First-principles data

CH<sub>3</sub>NCH<sub>2</sub>/θ-CuAl<sub>2</sub>(001) (Al-terminated); rev-vdW-DF2; d(C_ads–Al_surf), shortest 2.03 Å; d(N_ads–Al_surf), shortest 1.99 Å; longest C–H bond in the adsorbed species 1.11 Å; longest C–N bond in the adsorbed species 1.50 Å
CH<sub>3</sub>N(CH<sub>3</sub>)CCH* on Al/Ni-terminated NiAl(110); rev-vdW-DF2; d(C_ads–Al_surf), shortest 2.02 Å; d(C_ads–Ni_surf), shortest 2.06 Å; C-C bond length of the adsorbed species 1.43 Å; longest C–N bond in the adsorbed species 1.46 Å
C<sub>2</sub>H<sub>5</sub> adsorbed on Al-terminated RuAl(100) with 9.3 × 10¹⁴ atoms/cm² of predeposited Al, A = 1.07 nm²; rev-vdW-DF2; d(C_ads–Al_surf), shortest 2.01 Å; C–H bond distance in the adsorbate 1.10 Å; C-C bond length of the adsorbed species 1.53 Å